Computed values

| formula | system | functional | remark | result |
|---|---|---|---|---|
| amorphous InGaZnO4 of low density (4.75 g/cm³) | H atom (neighbours Ga at 1.63 Å (which has 3 O), In at 2.25 Å (5 O); nearest O at 2.64 and 2.67 Å) at an O vacancy with one H 4.1 Å away (charge +1; as H on metal; the missing O was bonded to 2 Ga and 1 Zn; the metals nearest to the vacant site are Zn at 2.0 Å, Ga at 2.5 Å, Ga at 3.3 Å, In at 3.6 Å and In at 3.7 Å) | DFT-r2SCAN | such values missed their lab check, which had only other elements; a learned potential made the glass; includes a lasting rearrangement of the glass | ²H quadrupole coupling C_Q (eQV_zz/h) 0.053 MHz; η$_Q$ 0.35 |
| amorphous indium-zinc oxide (1:3 In:Zn) | Zn atom (neighbours O at 1.97, 1.98 and 2.12 Å; H at 1.63 Å; nearest metal Zn at 2.93 Å; 1.63 Å from the defect) at interstitial H (charge -1; as H on metal; nearest metals Zn at 1.6 Å, Zn at 1.7 Å, Zn at 2.8 Å, Zn at 3.1 Å and Zn at 3.2 Å) | LAK ΔSCF on r2SCAN geometries | not checked against measurements; a learned potential made the glass; usually not the lowest form at this charge; includes a lasting rearrangement of the glass; without the cell's charged background, about 0.2 eV higher per unit of positive charge | XPS chemical shift ΔE$_b$ of the Zn 2p level relative to its mean in the defect-free film 0.31 eV |
| Bi monomer on Hf(0001) | - | DFT-PBEsol | - | shortest interatomic distance to Hf at the equilibrium adsorption site (lowest in energy) 2.98 Å; adsorption height at the most stable site, measured from the clean surface's topmost atom 2.37 Å; Hirshfeld spin moment (absolute value) of the adsorbed atom at its global-minimum adsorption site 0.00 Bohr magnetons; energy of the hcp hollow relative to the fcc hollow -0.071 eV |
| amorphous In-Zn oxide (In:Zn = 1:2) | O atom (neighbours Zn at 2.00 Å (which has 4 O), In at 2.13 Å (5 O), In at 2.19 Å (6 O), In at 2.20 Å (5 O)), defect-free, quenched sample 4 | HSE06 ΔSCF on r2SCAN geometries | not checked against measurements; a learned potential made the glass | XPS chemical shift ΔE$_b$ of the O 1s level relative to its mean in the defect-free film 0.25 eV |